First-principles data

HSE06 hybrid DFT gives interstitial Al in MgAl2O4 [Cmcm] a (+/3+) CTL above the VBM of 4.82 eV and a (+/3+) CTL below the CBM of 2.30 eV.
r2SCAN+rVV10 gives a random alloy of Pt0.743Po0.257S2 [P-3m1] an average first-neighbour Pt–S interatomic distance of 2.40 Å and an average first-neighbour Po–S interatomic distance of 2.71 Å.